Compound; Space group; Case; Functional; Remark; Result
SrHg2In2 (100); I4/mmm; film thickness 6.9 Å; r2SCAN meta-GGA; doubtful; density of states N(E) averaged over approximately EF ± 0.2 eV 0.636 states/eV per atom
TiGe (001); Cmcm; film thickness 16.5 Å; GAM; doubtful: it includes the strain energy of another functional's geometry; surface energy σ 1.51 J m-2